First-principles data

With MACE-MPA-0+D3(BJ) (machine-learned potential), we obtain for Zn4Se2STe [I-42m] a G_H of 25.70 GPa, a VRH-averaged elastic modulus E of 67.88 GPa, a single-crystal elastic constant C11 of 85.33 GPa, a single-crystal elastic constant C12 of 53.50 GPa, a single-crystal elastic constant C13 of 53.52 GPa and a single-crystal elastic constant C33 of 76.75 GPa.